Formula & Case & Theory & Remark & Slab energy in excess of the bulk crystal divided by the total area of both surfaces [J/m²] \\
\hline
substrate-free Hf$_{0.5}$Zr$_{0.5}$O$_2$ film 7 cation layers thick, cut parallel to the (110) plane of the tetragonal P42/nmc crystal & indexed on a 3.6 × 3.6 × 5.2 Å cell, Hf and Zr in alternate planes, bare & one-shot HSE06 on r2SCAN+rVV10 orbitals and geometries & not checked against measurements; the film left that phase as it relaxed, and what it became depends on the search & 1.001 \\